Computed values

crystal	space group	method	mean atomic volume [Å³/atom]
Mn3Fe2Nb(PO4)6	P1	r2SCAN+U	12